DFT (r2SCAN) gives BeMnF6 (P21/m) (remark: the crystal is unstable) an energy required to liberate one F2 molecule of 2.72 eV per molecule. DFT (r2SCAN) gives PbZrF8 (I-4m2) (remark: the crystal is unstable) an energy required to liberate one F2 molecule of 1.63 eV per molecule. DFT (r2SCAN) predicts that CsPdF4 (C2/c) has an energy required to liberate one F2 molecule of 3.93 eV per molecule and a mass of F2 liberated in step 1 per unit mass of starting material of 2.0 %.